PET-OMat-S (machine-learned potential) run on orthorhombic TiLaO3, +0.75% biaxial strain in the (001) plane finished: ΔE vs. the undeformed cell = 0.990 meV atom⁻¹, mean in-plane stress σ∥ (positive = tensile) = 1.686 GPa
GGA-PBEsol run on Al3Ga2NP4 in No. 8, -1% biaxial strain in the (100) plane finished: ΔE vs. the undeformed cell = 2.246 meV atom⁻¹, mean in-plane stress σ∥ (positive = tensile) = -1.994 GPa
SevenNet-l3i5 (machine-learned potential) run on W2Ta2HfC5 in No. 44, +1.2% uniaxial strain along [010] finished: ΔE vs. the undeformed cell = 2.365 meV atom⁻¹, uniaxial stress (tension positive) = 5.538 GPa
GGA-PBE run on Sn6SiO8 in No. 186, -1% uniaxial strain along [0001] finished: ΔE vs. the undeformed cell = 0.469 meV atom⁻¹, uniaxial stress (tension positive) = -0.640 GPa
MACE-MPA-0 (machine-learned potential) run on Ru2PbSrO6 in No. 121, -1% biaxial strain in the (110) plane finished: ΔE vs. the undeformed cell = 1.810 meV atom⁻¹, mean in-plane stress σ∥ (positive = tensile) = -2.294 GPa
PET-OMat-S (machine-learned potential) run on CoScLiH5 in No. 129, +3% biaxial strain in the (001) plane finished: ΔE vs. the undeformed cell = 6.102 meV atom⁻¹, mean in-plane stress σ∥ (positive = tensile) = 3.756 GPa
r²SCAN run on PbTiBa2O6 in No. 38, -0.75% biaxial strain in the (001) plane finished: ΔE vs. the undeformed cell = 1.583 meV atom⁻¹, mean in-plane stress σ∥ (positive = tensile) = -2.041 GPa
PET-OMAD-S (machine-learned potential) run on SnCuAg in No. 139, +1.2% uniaxial strain along [110] finished: ΔE vs. the undeformed cell = 0.589 meV atom⁻¹, uniaxial stress (tension positive) = 0.850 GPa
PBE+D3(BJ) run on BiSbTe3 in No. 10, +1% uniaxial strain along [010] (remark: doubtful) finished: ΔE vs. the undeformed cell = 0.510 meV atom⁻¹
GGA-PBEsol run on InAl3AsBi3 in No. 8, -1.2% biaxial strain in the (001) plane finished: ΔE vs. the undeformed cell = 2.137 meV atom⁻¹, mean in-plane stress σ∥ (positive = tensile) = -0.929 GPa
PET-OMat-S (machine-learned potential) run on Pt2CuIn in P4/mmm, +2% uniaxial strain along [100] finished: ΔE vs. the undeformed cell = 2.874 meV atom⁻¹, uniaxial stress (tension positive) = 2.774 GPa
MACE-MPA-0 (machine-learned potential) run on In4HgMgS8 in No. 216, +4.5% biaxial strain in the (110) plane finished: ΔE vs. the undeformed cell = 29.59 meV atom⁻¹, mean in-plane stress σ∥ (positive = tensile) = 4.339 GPa
SevenNet-l3i5 (machine-learned potential) run on Ta4Co6RhCu in Cm, -1.6% biaxial strain in the (100) plane finished: ΔE vs. the undeformed cell = 6.051 meV atom⁻¹, mean in-plane stress σ∥ (positive = tensile) = -4.630 GPa
GGA-PBE run on GaInSeTe in No. 69, +2.4% uniaxial strain along [100] finished: ΔE vs. the undeformed cell = 2.917 meV atom⁻¹
DFT-LDA run on HfSSe in P21/m, +1.6% uniaxial strain along [001], other dimensions held finished: ΔE vs. the undeformed cell = 1.858 meV atom⁻¹, uniaxial stress (tension positive) = 2.100 GPa
GGA-PBE run on wurtzite ZnS in No. 186, -1.5% biaxial strain in the (0001) plane finished: ΔE vs. the undeformed cell = 4.476 meV atom⁻¹, mean in-plane stress σ∥ (positive = tensile) = -2.254 GPa
GGA-PBE run on ZrSi5N8 in No. 82, +1.6% uniaxial strain along [100] finished: ΔE vs. the undeformed cell = -0.455 meV atom⁻¹, uniaxial stress (tension positive) = -0.033 GPa
GGA-PBEsol run on LuCsC2O6 in No. 15, +2% uniaxial strain along [100], other dimensions held finished: ΔE vs. the undeformed cell = 1.271 meV atom⁻¹, uniaxial stress (tension positive) = 1.769 GPa
r²SCAN run on CdHgSTe in Pmm2, -1% biaxial strain in the (001) plane finished: ΔE vs. the undeformed cell = 0.903 meV atom⁻¹, mean in-plane stress σ∥ (positive = tensile) = -0.439 GPa
GGA-PBE run on beta-K2CO3, +0.5% uniaxial strain along [010] finished: ΔE vs. the undeformed cell = 0.056 meV atom⁻¹, uniaxial stress (tension positive) = 0.247 GPa
PET-MAD-S 1.6 (machine-learned potential) run on orthorhombic TiBaO3, +2.4% biaxial strain in the (001) plane finished: ΔE vs. the undeformed cell = 14.32 meV atom⁻¹, mean in-plane stress σ∥ (positive = tensile) = 7.004 GPa
MACE-MPA-0 (machine-learned potential) run on Fe4GeSi3 in No. 146, +1% biaxial strain in the (0001) plane finished: ΔE vs. the undeformed cell = 2.573 meV atom⁻¹, mean in-plane stress σ∥ (positive = tensile) = 3.585 GPa
r2SCAN+D3(BJ) run on Ga4TeSe3 in No. 10, +3% biaxial strain in the (001) plane finished: ΔE vs. the undeformed cell = 15.39 meV atom⁻¹, mean in-plane stress σ∥ (positive = tensile) = 3.067 GPa
PW91 run on Ag2S in Cmcm, -2.4% biaxial strain in the (001) plane (remark: doubtful: it relaxed to a cell whose proportions differ from the given one's by over 8%) finished: ΔE vs. the undeformed cell = 7.973 meV atom⁻¹, mean in-plane stress σ∥ (positive = tensile) = -2.479 GPa
PBE+D3(BJ) run on wurtzite MgO in P63mc, -0.8% uniaxial strain along [1-100] finished: ΔE vs. the undeformed cell = 0.288 meV atom⁻¹, uniaxial stress (tension positive) = -0.925 GPa
SevenNet-0 (machine-learned potential) run on Ti2NbHfO8 in No. 47, -1% biaxial strain in the (001) plane finished: ΔE vs. the undeformed cell = 3.364 meV atom⁻¹, mean in-plane stress σ∥ (positive = tensile) = -4.735 GPa
GGA-PBEsol run on ZrPbO3 in No. 99, +2.4% biaxial strain in the (100) plane finished: ΔE vs. the undeformed cell = 10.86 meV atom⁻¹, mean in-plane stress σ∥ (positive = tensile) = 4.826 GPa
PET-OMat-S (machine-learned potential) run on CoTiGe in No. 189, -1.2% biaxial strain in the (11-20) plane finished: ΔE vs. the undeformed cell = 3.425 meV atom⁻¹, mean in-plane stress σ∥ (positive = tensile) = -3.344 GPa
GGA-PBE run on K4SnS4 in P-43m, -0.75% biaxial strain in the (001) plane finished: ΔE vs. the undeformed cell = 0.438 meV atom⁻¹, mean in-plane stress σ∥ (positive = tensile) = -0.255 GPa
GGA-PBEsol run on ZnGaInO4 in No. 160, +2% biaxial strain in the (0001) plane, other dimensions held finished: ΔE vs. the undeformed cell = 10.17 meV atom⁻¹, mean in-plane stress σ∥ (positive = tensile) = 6.996 GPa
MEAM (force field) run on B2 AlFe, +2% biaxial strain in the (001) plane finished: ΔE vs. the undeformed cell = 3.406 meV atom⁻¹, mean in-plane stress σ∥ (positive = tensile) = 2.247 GPa
LAK run on Al6P5N in No. 157, +2.4% biaxial strain in the (0001) plane, other dimensions held finished: ΔE vs. the undeformed cell = 16.26 meV atom⁻¹, mean in-plane stress σ∥ (positive = tensile) = 5.617 GPa